HSE06 gives the (1 0 0) facet of monoclinic lanthanum titanium trioxide (LaTiO3) (C2/m) (t_film = 13.1 Å) an IP of 1.69 eV. PBEsol predicts that La2Cr2CSi2 (I4/mmm) (remark: without LO-TO splitting) has an ω_max(Γ) of 569 1/cm. r²SCAN gives a Pb-on-Ge substitution (site 2 of 2) in monoclinic Ag4CdGe2S7 (Cc) (site fraction 1/4) a calculated largest energy gap near the Fermi level of 0.677 eV and a calculated energy separation between the highest filled and lowest empty states of 0.519 eV. HSE06 gives a (11-20)-oriented trigonal CsMoTeO6 surface (P312) (t_film = 8.0 Å) (remark: doubtful: it includes the strain energy of another functional's geometry) a specific surface energy of 0.20 J/m^2. r2SCAN+rVV10 gives a Fe-on-B substitution in hexagonal boron nitride (site fraction 1/24) a net μ_spin per cell of 5 μB and a largest atomic spin magnetic moment of 3.521 μB. PBEsol gives tetragonal Hf4CuP (P4/mcc) a mean atomic volume of 17.6 A^3/atom. LDA gives a Se-on-N substitution (site 2 of 2) in orthorhombic magnesium silicon nitride (12.5% Se doping) a net μ_spin per cell of 0.955 μB and a largest atomic spin magnetic moment of 0.073 μB. OFR2 predicts that tetragonal Y5RuIr4 (P4/mmm) (remark: doubtful: it includes the strain energy of another functional's geometry) has a formation energy of -0.72 eV atom⁻¹. HSE06+D3 predicts that a sheet of orthorhombic silicon monoselenide (SiSe) (Cmc21) (2 layers thick) (remark: doubtful) has a calculated band-gap energy of 0.80 eV. PBEsol gives a Zn-on-Ga substitution (site 4 of 9) in monoclinic Ir2Ga9 (Pc) (site fraction 1/36) an energy of substitution of 0.23 eV. r²SCAN gives a (1 0 0)-oriented tetragonal NbRh2Zn surface (I4/mmm) (t_film = 6.1 Å) a density of states within about 0.2 eV of the Fermi energy of 0.989 states/eV per atom. r²SCAN gives monoclinic Ba5CaSi12 (C2/m) (well-separated dopants) a density of states within about 0.4 eV of the Fermi energy of 0.502 states/eV per atom. r²SCAN predicts that the (010) surface of CdZn4S3Te2 (Imm2) (4.1 Å film) has a specific surface energy of 0.31 J/m^2. r²SCAN gives monoclinic MgCd3Se2Te2 (Cm) a directionally averaged hole effective mass (harmonic mean) of 0.293 m0, a G_VRH of 15.02 GPa, a polycrystalline Young's modulus (Hill) of 40.55 GPa, a ν (Hill average) of 0.350, a longitudinal wave velocity of the polycrystalline aggregate of 3.556 km s⁻¹ and a shear sound speed (polycrystalline) of 1.709 km s⁻¹. r2SCAN+D3(BJ)-ATM+SOC gives a Hf-on-Al substitution (site 1 of 2) in D022 niobium trialuminide (I4/mmm) (site fraction 1/27) a density of states within about 0.4 eV of the Fermi energy of 0.175 states/eV per atom. PBEsol predicts that monoclinic Hf2TiN3 (P21/m) has a mean atomic volume of 10.8 A^3/atom.